DFT results

Within DFT (r2SCAN), a Nb_{W}^{0} center in orthorhombic TaNb2WP4 [No. 25] (32-atom supercell, referenced to the pure elements) is found to have an E_f of -1.39 eV.
The (001) surface of La3Bi2Te [Immm] (13.8 Å film) was studied in DFT (LDA), where its vacuum work function equals 3.72 eV.
Within DFT (PBEsol), monoclinic Sc8RuPtPd4Zn2 [No. 12] is found to have a mean atomic volume of 17.3 A^3/atom.
tetragonal SrCo4Ge6(001) [No. 121] (film 8.5 angstroms in thickness) was studied in hybrid DFT (HSE06), where its E_vac − E_VBM equals 4.40 eV.
A V_{Ca}^{0} center in cubic Ca6GeO8 [No. 225] (30-atom supercell, referenced to the pure elements) was studied in hybrid DFT (HSE06) (remark: doubtful: it includes the strain energy of another functional's geometry), where its E_f equals 9.51 eV.
monoclinic barium titanate(001) [No. 15] (film 8.9 angstroms in thickness) was studied in DFT (PBEsol), where its surface formation energy equals 0.66 J/m².
Within GAM, rhombohedral LaIrAs2(11-20) [No. 166] (film 4.1 angstroms in thickness) is found to have a vacuum work function of 3.49 eV.
A Lu_{Ag} center in L12 Pt3Ag (1 in every 8 substituted) was studied in SevenNet-l3i5 (machine-learned potential), where its energy of substitution equals -4.83 eV.
Within DFT (LDA), a Ga_{Si} center in orthorhombic zinc metasilicate [No. 72] (1 in every 8 substituted) is found to have a total spin magnetic moment of the cell of 0.998 μB and a maximum site-projected spin moment of 0.397 μB.
Within DFT (PBEsol), an Al_{Pd}^{0} center in tetragonal La2Ir3PdAl4 [No. 115] (40-atom supercell, referenced to the pure elements) is found to have an E_f of 1.27 eV.
Within DFT (r2SCAN), orthorhombic WMoIrAg(010) [No. 25] (film 15.7 angstroms in thickness) is found to have a calculated energy gap of 0.00 eV.
A Te_{Se} center (site 3 of 3) in wurtzstannite copper zinc silicon selenide (1 in every 16 substituted) was studied in DD-r2SCANH, where its calculated largest Eg near the Fermi energy equals 1.760 eV and its calculated energy separation between the highest filled and lowest empty states equals 1.760 eV. When undoped Cu2ZnSiSe4 (wurtz-stannite, Pmn21) is measured, the band gap is 2.2 eV (300 K, indirect).
Within MACE-MPA-0 (machine-learned potential), tetragonal Ti2ZrCo3 [No. 123] is found to have a mean atomic volume of 14.1 A^3/atom.
Within DFT (PBEsol), In5AsSb4 [R-3m] (remark: without LO-TO splitting) is found to have an ω_max(Γ) of 122 1/cm.
A Ni_{Pd}^{0} center in cubic PdNi7 [No. 225] (Ni-rich limit, 32-atom supercell) was studied in hybrid DFT (HSE06) (remark: doubtful: it includes the strain energy of another functional's geometry), where its E_f equals -1.33 eV.
hexagonal Mg4IrPtIn2 [No. 187] was studied in DFT (r2SCAN), where its E_f equals -0.49 eV per atom.
tetragonal NbRu5Al4 [No. 123] was studied in DFT (PBEsol), where its density of states within about 0.2 eV of the Fermi energy equals 0.610 states/eV per atom, its GH equals 112.9 GPa, its modulus of elasticity (Hill average) equals 289.9 GPa, its elastic tensor component C11 equals 360.2 GPa, its elastic tensor component C12 equals 151.7 GPa and its elastic tensor component C13 equals 155.3 GPa.
orthorhombic YPt2Si(100) [No. 62] (film 3.6 angstroms in thickness) was studied in DFT (r2SCAN) (remark: doubtful), where its density of states within about 0.2 eV of the Fermi energy equals 0.561 states/eV per atom.
Within WC, the (110) surface of ZrIrCuAl [F-43m] (8.9 Å film) (remark: doubtful: it includes the strain energy of another functional's geometry) is found to have a surface formation energy of 1.75 J/m².
An isolated sheet of monoclinic Hf3ZrSe6Te2 [No. 8] (1L nanosheet) was studied in PET-OMat-S (machine-learned potential) (remark: doubtful: it includes the strain energy of another functional's geometry), where its E_f equals -1.22 eV per atom.
orthorhombic LaIrZn [No. 74] was studied in r2SCAN+SOC (remark: doubtful: it relaxed to a cell whose proportions differ from the given one's by over 8%), where its mean atomic volume equals 19.3 A^3/atom.
Within DFT (PBEsol), trigonal CdZn2Se3(10-10) [No. 157] (film 18.4 angstroms in thickness) is found to have an electron affinity (EA) of 4.26 eV.
Within BLYP, rhombohedral LiLa2FeO6 [No. 148] (remark: not the ground state) is found to have a maximum site-projected spin moment of 2.345 μB.
tetragonal LaMnRuP2(100) [No. 119] (film 6.0 angstroms in thickness) was studied in DFT (PBEsol) (remark: doubtful), where its total magnetic moment per atom equals 0.20 Bohr magnetons per atom.